Q: What does DFT-PBE give for HoPt3 (Pm-3m)?
A: The density is 17.97 g/cm³, the energy above competing phases is -122 meV/atom and the states at Fermi level is 0.80 per eV per atom.

Task: estimate the r²SCAN+U result for K3CoO2(O2) (Pmma).
Answer: density 2.57 g/cm³, energy above competing phases 206 meV/atom and states at Fermi level 0.14 per eV per atom

Q: What does r²SCAN+rVV10 give for lithium aluminum telluride (Cc)?
A: The density is 4.04 g/cm³ and the cohesive energy is 3.42 eV/atom.

Task: estimate the DFT-r2SCAN result for MnV2O7 (C2).
Answer: density 3.60 g/cm³, energy above competing phases 20 meV/atom and cohesive energy 5.55 eV/atom

Task: estimate the DFT-r2SCAN result for Th2N2S (P-3m1).
Answer: density 8.95 g/cm³, energy above competing phases -292 meV/atom and cohesive energy 7.14 eV/atom
Measurements on Th2N2S (P-3m1) find a density of 9.04 g/cm³ (Ce2O2S type, X-ray density, X-ray diffraction).

Task: estimate the r²SCAN+rVV10 result for CdMn2OSe2 (I-4m2).
Answer: density 5.44 g/cm³, energy above competing phases 70 meV/atom and cohesive energy 3.88 eV/atom

Task: estimate the DFT-r2SCAN result for GdScBe2Si2 (P-6m2).
Answer: density 4.64 g/cm³, energy above competing phases 5 meV/atom, cohesive energy 4.81 eV/atom and states at Fermi level 0.31 per eV per atom

Q: What does DFT-r2SCAN give for LaNiSi2 (Cmcm)?
A: The density is 5.85 g/cm³, the cohesive energy is 5.31 eV/atom and the states at Fermi level is 0.412 per eV per atom.